DFT results

Q: What does r2SCAN+rVV10 with independent particles and HSE06's gap, where absorption reaches 1 per μm give for ZrBrCl (R3m, rhombohedral) (remark: by direct transitions alone, 0.72 eV above the indirect gap)?
A: The photon energy at which absorption reaches 1 per μm is 2.00 eV.

Q: What does r2SCAN+D4 with independent particles and r2SCAN+D4's gap, where absorption reaches 1 per μm give for ZnSbAs (Pna21)?
A: The photon energy at which absorption reaches 1 per μm is 1.24 eV.

Task: estimate the r2SCAN+rVV10 with independent particles and HSE06's gap, where absorption reaches 1 per μm result for LiPS4 (C2/m) (gap: HSE06, wavelength: 589, thickness: 500) (remark: by direct transitions alone, 0.39 eV above the indirect gap).
Answer: photon energy at which absorption reaches 1 per μm 3.82 eV

Task: estimate the r2SCAN+rVV10 with independent particles and HSE06's gap, where absorption reaches 1 per μm result for KBaAs (F-43m, cubic) (gap: HSE06, wavelength: 589, thickness: 500) (remark: by direct transitions alone, 0.45 eV above the indirect gap).
Answer: photon energy at which absorption reaches 1 per μm 2.03 eV

Q: What does r2SCAN with independent particles and HSE06's gap, where absorption reaches 1 per μm give for cesium hexafluorotantalate (CsTaF6) (R-3, rhombohedral) (gap: HSE06, wavelength: 589, thickness: 500) (remark: by direct transitions alone, 0.06 eV above the indirect gap)?
A: The photon energy at which absorption reaches 1 per μm is 8.74 eV.

Q: What does r2SCAN+rVV10 with independent particles and HSE06's gap, where absorption reaches 1 per μm give for SeBr2Cl2 (I-42m, tetragonal) (remark: by direct transitions alone, 0.17 eV above the indirect gap)?
A: The photon energy at which absorption reaches 1 per μm is 3.40 eV.

Task: estimate the r2SCAN+rVV10 with independent particles and HSE06's gap, where absorption reaches 1 per μm result for Ca2BCF3 (Pcca, orthorhombic) (remark: by direct transitions alone, 0.07 eV above the indirect gap).
Answer: photon energy at which absorption reaches 1 per μm 1.79 eV

Q: What does r2SCAN with independent particles and HSE06's gap, where absorption reaches 1 per μm give for orthorhombic ZnGeN2 (Pna21)?
A: The photon energy at which absorption reaches 1 per μm is 3.31 eV.

Q: What does r2SCAN with independent particles and r2SCAN's gap, where absorption reaches 1 per μm give for Cs2CaPbH6 (P4/mmm)?
A: The photon energy at which absorption reaches 1 per μm is 0.42 eV.

Task: estimate the an independent-particle absorption spectrum (r2SCAN, shifted to HSE06's gap) result for AlSbI (P-3m1, trigonal) (remark: by direct transitions alone, 0.53 eV above the indirect gap).
Answer: photon energy at which absorption reaches 1 per μm 2.04 eV

Q: What does r2SCAN+rVV10 with independent particles and HSE06's gap, where absorption reaches 1 per μm give for GaAl2AsS3 (Pmm2, orthorhombic) (remark: by direct transitions alone, 0.50 eV above the indirect gap)?
A: The photon energy at which absorption reaches 1 per μm is 3.25 eV.

Task: estimate the r2SCAN with independent particles and optB86b-vdW's gap, where absorption reaches 1 per μm result for InSnSBr (Pmn2_1, orthorhombic) (remark: by direct transitions alone, 0.24 eV above the indirect gap).
Answer: photon energy at which absorption reaches 1 per μm 1.13 eV

Q: What does r2SCAN+rVV10 with independent particles and r2SCAN+rVV10's gap, where absorption reaches 1 per μm give for chalcopyrite lithium indium telluride?
A: The photon energy at which absorption reaches 1 per μm is 2.02 eV.

Q: What does r2SCAN+rVV10 with independent particles and HSE06's gap, where absorption reaches 1 per μm give for In2ZrBr6 (I4/m, tetragonal) (remark: by direct transitions alone, 0.29 eV above the indirect gap)?
A: The photon energy at which absorption reaches 1 per μm is 3.27 eV.

Task: estimate the an independent-particle absorption spectrum (r2SCAN, shifted to HSE06's gap) result for Ta2Ni3S8 (Pbam, orthorhombic) (remark: by direct transitions alone, 0.16 eV above the indirect gap).
Answer: photon energy at which absorption reaches 1 per μm 1.25 eV

Q: What does r2SCAN+rVV10 with independent particles and HSE06's gap, where absorption reaches 1 per μm give for Al3AsSe2S (Amm2, orthorhombic) (remark: 0.71 eV above the gap)?
A: The photon energy at which absorption reaches 1 per μm is 3.55 eV.

Task: estimate the r2SCAN+rVV10 with independent particles and HSE06's gap, where absorption reaches 1 per μm result for 2H-SnS2 (P-3m1) (remark: by direct transitions alone, 0.45 eV above the indirect gap).
Answer: photon energy at which absorption reaches 1 per μm 2.77 eV

Task: estimate the r2SCAN+rVV10 with independent particles and r2SCAN+rVV10's gap, where absorption reaches 1 per μm result for AlSb (F-43m) (remark: by direct transitions alone, 0.73 eV above the indirect gap).
Answer: photon energy at which absorption reaches 1 per μm 2.17 eV

Task: estimate the r2SCAN with independent particles and HSE06's gap, where absorption reaches 1 per μm result for LiMg4AlP4 (C2/m, monoclinic) (gap: HSE06, wavelength: 589, thickness: 500) (remark: 1.24 eV above the gap).
Answer: photon energy at which absorption reaches 1 per μm 2.55 eV

Task: estimate the r2SCAN+rVV10 with independent particles and HSE06's gap, where absorption reaches 1 per μm result for NaSbSe2 (C2/c) (remark: by direct transitions alone, 0.32 eV above the indirect gap).
Answer: photon energy at which absorption reaches 1 per μm 1.15 eV

Task: estimate the r2SCAN+rVV10 with independent particles and HSE06's gap, where absorption reaches 1 per μm result for Ga4SeS3 (P3m1) (remark: by direct transitions alone, 0.44 eV above the indirect gap).
Answer: photon energy at which absorption reaches 1 per μm 2.66 eV

Q: What does r2SCAN with independent particles and HSE06's gap, where absorption reaches 1 per μm give for KAgMg2F6 (P4/mmm) (remark: by direct transitions alone, 0.84 eV above the indirect gap)?
A: The photon energy at which absorption reaches 1 per μm is 6.14 eV.

Q: What does r2SCAN with independent particles and HSE06's gap, where absorption reaches 1 per μm give for Na7SbS6 (R3, rhombohedral) (gap: HSE06, wavelength: 480, thickness: 500) (remark: 0.59 eV above the gap)?
A: The photon energy at which absorption reaches 1 per μm is 2.31 eV.

Task: estimate the r2SCAN+rVV10 with independent particles and r2SCAN+rVV10's gap, where absorption reaches 1 per μm result for Ga2TeSe2 (I41md) (remark: by direct transitions alone, 0.31 eV above the indirect gap).
Answer: photon energy at which absorption reaches 1 per μm 2.33 eV